Q: What does PET-OMAD-S (machine-learned potential) give for Mo2RuAg in P4mm?
A: The V/N is 15.3 Å³ per atom.